Calculated properties

| Formula | Symmetry | System | Functional | Remark | Result |
|---|---|---|---|---|---|
| tetragonal (P42/nmc) HfO2 with Lu on 6.25% of the cation sites and compensating vacancies on 1.56% of the O sites | - | clamped to the polar phase's (111) plane at -2% biaxial strain, in its own lowest orientation, one quasi-random Hf30Lu2O63 cell | r2SCAN | the same calculation in r2SCAN+rVV10 missed its lab check; the tetragonal cell is distorted, and is tetragonal only on average | energy relative to the polar Pca21 film 23.5 meV per formula unit |
| amorphous Ga2O3 | - | O atom (bonded to 3 Ga at 1.84 to 2.04 Å) (the lower in coupling of 2 such), defect-free, quenched sample 7 | r²SCAN with semicore states | such values missed their lab check; a learned potential made the glass | quadrupole coupling C_Q of ¹⁷O 4.69 MHz |
| cleavage of the Si–O bond in SiH(CH$_{3}$)$_{2}$-OSiH$_{3}$ (a model cluster for a silylated oxide or low-k dielectric) by aqueous OH⁻ | - | 3 additional explicit water molecules, 1 M etchant, associative mechanism | DLPNO-CCSD(T)/CBS//B3LYP-D4 plus ωB97M-V/SMD solvation | this method missed its lab check | Gibbs energy barrier at 25 °C (largest rise from the reactants or any minimum reached first) 61.3 kJ/mol; log10 of the Eyring rate per bond in s⁻¹ (25 °C, 1 mol/L of etchant) 2.1 |
| diffusion of the interstitial Cu along the Σ13 (31-40) twin boundary in WC-type TaN | - | - | r2SCAN | not checked against measurements; a path might leave an antisite behind | migration barrier in the easiest direction minus the bulk's -2.02 eV; migration barrier in the easiest direction minus the bulk's, plus the segregation energy -7.69 eV |
| product complex for the gas-phase ligand-exchange reaction WO(C$_{2}$H$_{5}$)F$_{3}$ + Zn(C$_{2}$H$_{5}$)$_{2}$ → WO(C$_{2}$H$_{5}$)$_{2}$F$_{2}$ + Zn(C$_{2}$H$_{5}$)F | - | total electron spin 0 | r²SCAN-D4//ωB97X-D3(BJ) | not checked against measurements | enthalpy at 298 K relative to the separated reactants -67.0 kJ/mol |
| monoclinic HfO2 | P21/c | Ca on Hf's site next to Ti on Hf's site, in its lowest form at each charge | HSE06 | not checked against measurements | lowest principal value of the elastic dipole (positive if it expands the crystal) (charge -2, Fermi level at the valence band top) -0.4 eV; middle principal value of the elastic dipole (positive if it expands the crystal) (charge -2, Fermi level at the valence band top) 4.3 eV; highest principal value of the elastic dipole (positive if it expands the crystal) (charge -2, Fermi level at the valence band top) 14.3 eV |
| Pbca HfO$_{2}$ with 6.25% La on the cation sublattice, charge-compensating vacancies on 1.56% of O sites and plane-by-plane dopant filling of adjacent cation planes perpendicular to the polar phase's b axis | - | σ = 0, Hf$_{30}$La$_{2}$O$_{63}$ supercell | LDA | not checked against measurements | shortest edge of the pseudocubic cell 4.980 Å; middle edge of the pseudocubic cell 5.041 Å; longest edge of the pseudocubic cell 5.203 Å |
| In(CH$_{3}$O)$_{2}$Cl···CH$_{3}$OH precursor complex on the gas-phase protolysis pathway to In(CH$_{3}$O)$_{3}$ + HCl | - | total electron spin 0 | r²SCAN-D4//ωB97X-D3(BJ) | not checked against measurements | enthalpy at 298 K relative to the separated reactants -82.6 kJ/mol |
| clean Mo(211) surface after uptake of 1.0 N atoms/nm² | - | reaction N(g) → N(surface), 0.97 nm² surface cell | r²SCAN+rVV10 | this method missed its lab check; r2SCAN+rVV10's magnetism here may be an artefact | mean reaction energy (from zero up to this coverage) -6.33 eV |
| Zn$_{2}$SnO$_{4}$ (P$_{4122}$) with 12.5% Mo substitution for Sn (1.5×10²¹ cm⁻³) | - | neutral dopants on a regular lattice, r2SCAN cell of the dopant-free crystal, SOC off | LAK on r²SCAN geometries | not checked against measurements | mean energy of the majority-spin Mo d level in the conduction band (above the valence band edge) 2.78 eV; bottom of the majority-spin Mo d level in the conduction band (above the valence band edge) 2.74 eV; top of the majority-spin Mo d level in the conduction band (above the valence band edge) 2.88 eV; filling of the majority-spin Mo d level in the conduction band 0.0 %; share on Mo of the majority-spin Mo d level in the conduction band 75 % |
| (101)-oriented alpha-cristobalite SiO$_{2}$ with 4.9 Q3 Si-OH surface sites per nm² | - | band of the scissor of OH2 bonded to La (one mode per cell) at the reacting site before the step La-O-H* + HfCl4 → La-O-HfCl3* + HCl (earlier: LaCp3 binds at O-H and loses Cp as CpH, then H2O replaces the grafted group's Cp with OH, releasing CpH (twice)), cell area 1.6 nm² | PBEsol | not checked against measurements; other bonds also changed, which the equation doesn't show; rough, from few k-points | infrared intensity (per cell, summed over both in-plane directions) 65 km/mol |
| MnCl$_{2}$ (bulk) | R-3m | etch reaction MnCl2(s) + H2O(g) → MnCl(OH)(g) + HCl(g) | RPBE//r²SCAN+rVV10 | only r2SCAN+rVV10 has a lab check's verdict | overall reaction energy per atom removed 1.69 eV |
| C | Fd$\bar{3}$m, No. 227 | complex of a beryllium substitutional and a magnesium substitutional, charge +1, spin 1/2, about Cs symmetry, nucleus: C with 4 C at 1.53 to 1.54 Å, 2.38 Å from the atom with the most spin, mean of 2 alike | PBEsol on HSE06 geometries | - | isotropic ¹³C hyperfine coupling a 15.8 MHz; axial ¹³C hyperfine coupling b (A∥ = a + 2b) 4.05 MHz; net spin on the atom (in its Voronoi cell) 0.029 electrons |
| Si dangling bond (backed by three Si) with Al in place of the Si near the interface of SiO2 on Si0.75Ge0.25(001) strained to Si | - | 0.8 Å deep in Si$_{0.75}$Ge$_{0.25}$, measured from interface 2 | HSE06 | one site in one model; this method missed its lab check | isotropic Al-27 hyperfine coupling of the atom with the most spin (charge state -1) 224.3 MHz |
| BN | F-43m | Ti on B's site, charge 0, spin 1/2, about D2d symmetry, nucleus: N with 3 B at 1.52 to 1.53 Å and 1 Ti at 1.85 Å, 1.85 Å from the atom with the most spin, mean of 4 alike | r²SCAN on HSE06 geometries | - | quadrupole coupling eQVzz/h of ¹⁴N -2.73 MHz; net spin on the atom (in its Voronoi cell) 0.016 electrons |
| cubic Y$_{2}$O$_{3}$ | - | aluminum-for-yttrium substitution, charge 0, C2 symmetry, further mode above the host's phonon bands: the only one, largest on an O with 3 Y as neighbours | r2SCAN | - | harmonic wavenumber 644 cm-1 |
| tetragonal rutile SnO$_{2}$ | - | scandium-for-tin substitution, charge 0, spin 1/2, about Cs symmetry, nucleus: Sn with 6 O at 2.06 to 2.08 Å, 4.8 Å from the atom with the most spin, mean of 2 alike | r²SCAN on HSE06 geometries | - | net spin on the atom (in its Voronoi cell) 0.000 electrons |
| clean Ru(0001) | - | band of the C-H stretch of CH3 bonded to N (the 6th highest in wavenumber of 7 such; 4 modes per cell) at the reacting site after the step Ta(NMe2)5 → Ta(NMe2)4* + NMe2*, cell area 1.0 nm² | r²SCAN+rVV10 | not checked against measurements; the product may have lower forms | infrared intensity (per cell, field normal to the surface) 0.7 km/mol |
| a shorted capacitor of polar (Pca21) Hf0.5Zr0.5O2 (001) between O-ended RuO2(100) electrodes | - | 8 cation planes thick, ordered alloy, rutile RuO2 strained to fit the film, abrupt single-domain model, polarization counted from cubic fluorite, with 1/2 O added for each outermost cation at its top interface, polarized away from the top interface | r²SCAN+rVV10 | the same calculation in HSE06 missed its lab check; sensitive to spin; the film became distorted at an interface | electron barrier (interface that the polarization points away from) 4.13 eV; electron barrier (interface that the polarization points toward) 2.24 eV; hole barrier (interface that the polarization points away from) 0.49 eV; hole barrier (interface that the polarization points toward) 2.38 eV |
| α-Al$_{2}$O$_{3}$ | R$\bar{3}$c, No. 167 | chromium-for-aluminum substitution, charge -2, spin 5/2, about C3 symmetry, nucleus: Al with 6 O at 1.80 to 2.10 Å, 2.87 Å from the atom with the most spin, mean of 3 alike | HSE06 | the isotropic part lacks core polarization | isotropic ²⁷Al hyperfine coupling a 0.33 MHz; axial ²⁷Al hyperfine coupling b (A∥ = a + 2b) 0.78 MHz |
| Zr in place of one Co atom 0.1 Å below the Co/Si-terminated CoSi(100) surface | - | - | BEEF-vdW on rescaled rev-vdW-DF2 geometries | the same calculation in rev-vdW-DF2 missed its lab check on pure metals; the clean slab may be magnetic | substitution energy (Zr taken from solid Zr, Co returned to ferromagnetic solid Co) 0.24 eV |
| Au monomer on bare ZrN(100) | - | - | transition-state theory on RPBE with r²SCAN+rVV10's prefactor | the same calculation in r2SCAN+rVV10 missed its lab check on barriers; the program warned about an electronic state; only a scale, as the barrier is under 3 kT | rate per path of hopping in the easiest direction (25 °C) 2.6e+11 s⁻¹; rate per path of hopping in the easiest direction (100 °C) 3.6e+11 s⁻¹; rate per path of hopping in the easiest direction (250 °C) 5.3e+11 s⁻¹; rate per path of hopping in the easiest direction (400 °C) 6.5e+11 s⁻¹ |
| freestanding Hf$_{0.5}$Zr$_{0.5}$O$_{2}$ membrane with ($\bar{1}$11) faces and 6 cation layers, derived from the monoclinic P21/c polymorph | - | Hf and Zr in alternate planes, 2×1 cell, bare, doped with 2 La for Hf and 1 O vacancy per 88 Å² cell, dopants in the second cation layer | r²SCAN on r²SCAN+rVV10 geometries | the same calculation in r2SCAN+rVV10 missed its lab check | segregation energy from the film's middle (negative if favorable) -0.111 eV per La |
| P42/nmc ZrO$_{2}$ containing 3.12 cation% Y, 3.12 cation% Gd and compensating vacancies on 1.56% of O sites | - | σ = 0, single SQS configuration, Zr$_{30}$YGdO$_{63}$ | r²SCAN+rVV10 | - | volume per cation site 33.75 Å³ |